| Crystal | Symmetry | Case | Theory | Calculated widest gap in the density of states around EF [eV] | Calculated E_LUMO − E_HOMO [eV] | net spin magnetisation per cell [μ_B] | Highest spin moment of any atom [μ_B] |
|---|---|---|---|---|---|---|---|
| NaReO4 | I41/a | N substituting for O, 12.5% N | HSEsol | 2.098 | 1.661 | 1 | 0.534 |